formula  space group  theory  atomic volume [Å³/atom]
CaPd₃Ga₂  P6/mmm  r2SCAN meta-GGA  17.8
Zr₃Cd₄  I4/mmm  r2SCAN+rVV10  21.2